Computed values

[GGA-PBE] CdZnSSe (P3m1), neutral Se-on-S antisite, 36-atom cell: mean radial displacement of the defect's first coordination shell (positive outward) = 0.089 Å, maximum atomic displacement in the host lattice = 0.093 Å
[GGA-PBEsol] Sc2InN3 (P-3m1), Mg substituting for In, 1 in 6: calculated max. energy gap near EF = 0.839 eV, calculated energy of the lowest unoccupied state relative to the highest occupied state = 0.000 eV
[DFT-LDA] rutile hafnium oxide(001) surface, 8.1 Å film (remark: doubtful: it includes the strain energy of another functional's geometry): surface energy γ = 2.35 J m⁻²
[GGA-PBE] Ga2Al3P2As3 (Cm): Hill-averaged shear modulus GH = 43.39 GPa, polycrystalline Young's modulus (Hill) = 108.1 GPa
[GGA-PBEsol] BaAg2S2 (C2/m), As substitutional on S (AsS), under -3% of biaxial strain in the (10-10) plane, 12.5% As: length of lattice vector a = 7.723 Å, unit cell dimension b = 4.185 Å, c lattice constant = 6.933 Å, mean dopant–neighbour distance over the 4 closest atoms = 2.569 Å, relative change in mean atomic volume = 0.791 %
[MS2] HfVGe, (001) slab, about 7 Å thick (on the ordered crystal's own axes), with As for the outermost Ge: E_vac − EF = 2.86 eV
[DFT-LDA] WMoS2Se2 (P-6m2), neutral Se-on-Mo antisite, 24-atom cell, from the pure elements (remark: doubtful: it includes the strain energy of another functional's geometry): defect formation energy = 5.42 eV
[PET-MAD-S 1.6+D3(BJ) (machine-learned potential)] Hf3ZrS5Se3 (Pm), nanosheet, 1 layer: ΔHf = -1.68 eV/atom